{"formula": "Al4NbRu5", "sg": "P4/mmm, #123", "case": "(110)-oriented surface, film thickness 8.6 Å", "xc": "HSE06 hybrid DFT", "theoretical electronic band gap [eV]": 0.00}
{"formula": "Mg4Pt2GaGe", "sg": "P-6m2", "case": "(11-20) surface, 6.5 Å film", "xc": "HSE06 hybrid DFT", "remark": "doubtful: it includes the strain energy of another functional's geometry", "specific surface energy [J/m²]": 1.16}
{"formula": "Ag4Mg5Pd", "sg": "P4/mmm, #123", "xc": "r2SCAN+SOC", "remark": "doubtful: it includes the strain energy of another functional's geometry", "ΔH_f [eV/atom]": -0.31}
{"formula": "CuMoRu5W", "sg": "Amm2, #38", "xc": "DFT (PBEsol)", "DOS within ~0.4 eV of E_F [states/eV per atom]": 0.775, "formation energy referenced to the Amm2 phases of W2Ru5Cu and Mo2Ru5Cu [meV atom⁻¹]": 0.111}
{"formula": "Al2RhTa", "sg": "P4/mmm, #123", "case": "(110)-oriented surface, film thickness 4.1 Å", "xc": "DFT (PBEsol)", "work function [eV]": 4.37}
{"formula": "Ge2NiY", "sg": "Cmcm, #63", "case": "(100)-oriented surface, film thickness 8.1 Å", "xc": "HSE06 hybrid DFT", "remark": "doubtful: it includes the strain energy of another functional's geometry", "specific surface energy [J/m²]": 1.37}
{"formula": "La4InGa2", "sg": "R-3m", "case": "(10-11) surface, 8.9 Å film", "xc": "DFT-LDA", "remark": "doubtful: it includes the strain energy of another functional's geometry", "specific surface energy [J/m²]": 0.93}
{"formula": "Ge3PbSi2", "sg": "C2221, #20", "xc": "r2SCAN meta-GGA", "ΔH_f [eV/atom]": 0.14}
{"formula": "Al3Ga3Y2", "sg": "R-3m, #166", "xc": "r2SCAN+rVV10", "theoretical electronic band gap [eV]": 0.00}
{"formula": "La2NiO6Ti", "sg": "R-3, #148", "case": "(11-20)-oriented surface, film thickness 11.1 Å", "xc": "HSE06 hybrid DFT", "remark": "not the ground state", "largest single-site spin moment (m_max) [Bohr magnetons]": 1.730}
{"formula": "Hf2Se3Te", "sg": "Pm, #6", "case": "substitutional bismuth on the selenium site (site 2 of 3), 1/12 substitution", "xc": "rVV10", "DOS within ~0.4 eV of E_F [states/eV per atom]": 0.299}
{"formula": "GaNi2S3", "sg": "Cc, #9", "xc": "r2SCAN+rVV10", "volume [Å^3/atom]": 16.8}
{"formula": "Hf2N3Y2", "sg": "C2/m, #12", "case": "(001)-oriented surface, film thickness 5.5 Å", "xc": "DFT-LDA", "remark": "doubtful: it includes the strain energy of another functional's geometry", "specific surface energy [J/m²]": 2.22}
{"formula": "MnNaO6Si2 clinopyroxene", "case": "substitutional platinum on the manganese site, 1/4 substitution", "xc": "HSE06 hybrid DFT", "substitution energy [eV]": 4.54}
{"formula": "InO4Sc2Tl", "sg": "Cm, #8", "xc": "AM05", "remark": "doubtful: it includes the strain energy of another functional's geometry", "formation energy referenced to the Ima2 phases of TlScO2 and InScO2 [meV atom⁻¹]": -2.942}
{"formula": "HfS6SnTi", "sg": "Cm, #8", "case": "2D form, 2-layer slab", "xc": "TASK", "remark": "doubtful", "conduction band minimum below the vacuum level [eV]": 5.62}
{"formula": "C2HfN2Ti3", "sg": "R3m, #160", "case": "(11-20)-oriented surface, film thickness 7.7 Å", "xc": "TM", "remark": "doubtful: it includes the strain energy of another functional's geometry", "specific surface energy [J/m²]": 3.49}
{"formula": "AlIn2N4Sc", "sg": "Pm, #6", "xc": "WC", "hole effective mass (harmonic mean over directions) [mₑ]": 0.468}
{"formula": "zinc-blende CdSe", "sg": "F-43m, #216", "measured": "a = 6.05 Å (β (cubic)), density 5.74 g/cm³ (zincblende, 300 K)", "xc": "DFT (PBEsol)", "length of lattice vector a [Å]": 6.090, "D_calc [g cm⁻³]": 5.629, "mean distance to the closest neighbouring atom [Å]": 2.637, "mean separation ⟨d⟩ between selenium and its 4 closest neighbors [Å]": 2.637}
{"formula": "GaMg2Y3", "sg": "C2/m, #12", "xc": "r2SCAN+SOC", "DOS within ~0.4 eV of E_F [states/eV per atom]": 0.771}
{"formula": "As2Mg2Pt5", "sg": "P4/mmm, #123", "xc": "LAK", "remark": "doubtful: it relaxed to a cell whose proportions differ from the given one's by over 8%", "DOS within ~0.4 eV of E_F [states/eV per atom]": 0.351}
{"formula": "Cd3Mg2STe4", "sg": "Cm, #8", "case": "(010)-oriented surface, film thickness 9.0 Å", "xc": "r2SCAN meta-GGA", "ionization potential [eV]": 5.85}
{"formula": "AgCuGa2SeTe3", "sg": "P1, #1", "xc": "HSE06 hybrid DFT", "D_calc [g cm⁻³]": 5.777, "mean distance to the closest neighbouring atom [Å]": 2.544, "length of lattice vector a [Å]": 6.092, "lattice parameter b [Å]": 6.136, "c lattice constant [Å]": 7.308, "mean separation ⟨d⟩ between tellurium and its 4 closest neighbors [Å]": 2.664}
{"formula": "FeIrCo4", "sg": "Pmmm", "xc": "r2SCAN meta-GGA", "remark": "not the ground state; doubtful: it includes the strain energy of another functional's geometry", "ΔH_f [eV/atom]": 0.04}
{"formula": "CaGeO3", "sg": "C2/c, #15", "case": "(001)-oriented surface, film thickness 10.7 Å", "xc": "HSE06 hybrid DFT", "specific surface energy [J/m²]": 0.76}
{"formula": "Cd3Te8Zn5", "sg": "Pmm2, #25", "case": "substitutional iodine on the tellurium site (site 5 of 6), 1/16 substitution", "xc": "PET-OMat-S (machine-learned potential)", "substitution energy [eV]": 0.33}
{"formula": "Al2Se4Zn", "sg": "I-42m, #121", "case": "(101)-oriented surface, film thickness 9.7 Å", "xc": "r2SCAN meta-GGA", "ionization potential [eV]": 6.26}
{"formula": "chalcopyrite AgGaS2", "case": "(110)-oriented surface, film thickness 8.0 Å", "xc": "HSE06@PBE", "ionization potential [eV]": 6.76}
{"formula": "Ba2Ga3Sn5", "sg": "P-4m2, #115", "case": "neutral vacant barium site, supercell size: 30 atoms", "xc": "DFT (PBEsol)", "DOS within ~0.4 eV of E_F [states/eV per atom]": 0.434}
{"formula": "SrBiSe2F", "sg": "P4/nmm", "xc": "rVV10", "remark": "doubtful: the cell is unstable against strain in DFT", "elastic stiffness coefficient c11 [GPa]": 95.58, "elastic stiffness coefficient c12 [GPa]": 40.43, "elastic stiffness coefficient c13 [GPa]": 31.62, "elastic stiffness coefficient c33 [GPa]": 63.01, "elastic stiffness coefficient c44 [GPa]": -8.60}
{"formula": "GeKLaSe4", "sg": "P21, #4", "case": "neutral potassium interstitial, supercell size: 28 atoms", "xc": "HSE06 hybrid DFT", "theoretical largest E_g near the Fermi energy [eV]": 2.343, "theoretical electronic gap between occupied and empty levels [eV]": 0.000}
{"formula": "Ag2CuSe4Sn", "sg": "I-4, #82", "case": "substitutional iron on the copper site, 1/4 substitution", "xc": "vdW-DF2", "DOS within ~0.4 eV of E_F [states/eV per atom]": 0.498, "near-E_F spin polarization [%]": 1.18, "net spin magnetic moment per cell [Bohr magnetons]": 3.863, "largest single-site spin moment (m_max) [Bohr magnetons]": 3.105}